Calculated properties

1. trigonal SnHg2SeTe2 (space group P3m1): PET-OMat-S (machine-learned potential) (remark: doubtful: it includes the strain energy of another functional's geometry) E_form -0.13 eV per atom
2. BaPbSr2Hf4O12 (space group I4/mmm), -0.5% biaxial strain in the (001) plane: DFT (r2SCAN) me* 0.78 mₑ